According to DFT (LDA), B2 NiTi in Pm-3m has a DOS near EF (about ±0.2 eV) of 1.437 states/eV per atom and an average vF of 3.320 10⁵ m/s.
According to DFT-PBEsol, TiTa₂CN₂ in Pm, monoclinic has a DOS near EF (about ±0.2 eV) of 0.357 states/eV per atom.